First-principles data

crystal & space group & system & theory & result \\
\hline
CuMg4V3O12 & #122 & temperature: 300 & Boltzmann equation in the hybrid HSE06 & mode-averaged phonon linewidth normalized by frequency at room temperature with the HSE06 hybrid functional 19.0 % \\
Cs2CuCdInS4 & #9 & temperature: 300 & Boltzmann equation in the hybrid HSE06 & mode-averaged phonon linewidth normalized by frequency at room temperature with the HSE06 hybrid functional 11.1 % \\
CuPtO2 & #53 & temperature: 300 & Boltzmann equation in the hybrid HSE06 & mode-averaged phonon linewidth normalized by frequency at room temperature with the HSE06 hybrid functional 0.5 %; relative weight of the Wigner coherence term in κ_lat at room temperature (BTE with the HSE06 hybrid functional) 0.19 % \\
BaPbLa2Ga2O8 & #2 & - & Boltzmann equation in the hybrid HSE06 & mode-averaged phonon linewidth normalized by frequency at room temperature with the HSE06 hybrid functional 9.4 % \\